Within optB88-vdW//r2SCAN+rVV10, the reaction Ru(EtCp)* + H2 → RuH(EtCp)* + H* (with that H on an atom that held the fragment) on amorphous SiO2 with 4.1 OH per nm², carrying the product of O-H* + Ru(EtCp)(NC4H4) → O-Ru(EtCp)* + pyrrole (1.45 nm² cell) (remark: not checked against measurements; one patch of a glass that a learned potential made; the precursor's own reaction is doubtful; the slab has a lower form) is found to have an adsorbed-product state energy with respect to the isolated reactants of 0.55 eV.
Within RPBE//r2SCAN+rVV10, the reaction O-H* + Hf(OiPr)4 → O-Hf(OiPr)3* + iPrOH (Hf(OiPr)4 = tetraisopropoxohafnium) on O-terminated TiN(111) with 1 ML O on the sites of the next N layer and H on 1/3 of the O atoms (1.62 nm² periodic slab model) (remark: not checked against measurements) is found to have an adsorbed-product state energy with respect to the isolated reactants of 0.10 eV, a ΔE, separated reactants → separated products of 0.17 eV and an energy required to desorb the gaseous product of 0.07 eV.
The reaction HfCl4 → HfCl3* + Cl* at a full inhibitor layer of benzoic acid (bound by PhCOOH + OH* → C7H5O2* + H2O; 5.0 per nm²) on amorphous HfO2 with 6.7 OH/nm² (1.19 nm² periodic slab model) was studied in HSE06-D3(BJ)//r2SCAN+rVV10 (remark: not checked against measurements; one patch of a glass that a learned potential made), where its adsorbed-product state energy with respect to the isolated reactants equals 1.83 eV.
The reaction HfCl4 → HfCl3* + Cl* at a full inhibitor layer of (dimethylamino)dimethyl(3,3,3-trifluoropropyl)silane (bound by SiMe2(C2H4CF3)(NMe2) → SiC7H15NF3* + ½ H2; 1.9 per nm²), less one molecule per cell, on clean Ru(0001) (1.57 nm² periodic slab model) was studied in r2SCAN+rVV10 (remark: not checked against measurements; the inhibitors move aside, over an unknown barrier), where its adsorbed-product state energy with respect to the isolated reactants equals -3.16 eV.
The reaction [C2H3O2]* + HfCp2Me2 → Me* + [C2H3O2]Hf(C5H5)2Me* (HfCp2Me2 = bis(cyclopentadienyl)dimethylhafnium) at a full inhibitor layer of acetic acid (bound by AcOH → C2H3O2* + ½ H2; 6.7 per nm²) on clean Cu(111) (1.48 nm² periodic slab model) was studied in optB88-vdW//r2SCAN+rVV10 (remark: not checked against measurements; a product has no bond to the surface, and might desorb), where its adsorbed-product state energy with respect to the isolated reactants equals -0.79 eV.
The reaction [C8H17S]* + MoCl5 → Cl* + [C8H17S]MoCl4 at a full inhibitor layer of 1-octanethiol (bound by OctSH → C8H17S* + ½ H2; 6.1 per nm²) on clean W(110) (1.48 nm² periodic slab model) was studied in r2SCAN+rVV10 (remark: not checked against measurements; other bonds change too), where its adsorbed-product state energy with respect to the isolated reactants equals 0.30 eV.
Within HSE06-D3(BJ)//r2SCAN+rVV10, the reaction O-H* + Ru(tmm)(CO)3 → O-Ru(CO)3(tmm·H)* (Ru(tmm)(CO)3 = tricarbonyl(trimethylenemethane)ruthenium) at a full inhibitor layer of butanethiol (bound by BuSH + OH* → C4H9S* + H2O; 4.1 per nm²), less one molecule per cell, on amorphous MoO3 with 4.1 OH per nm² (a model of molybdenum's native oxide) (1.46 nm² cell) (remark: not checked against measurements; one patch of a glass that a learned potential made) is found to have an adsorbed-product state energy with respect to the isolated reactants of -0.21 eV.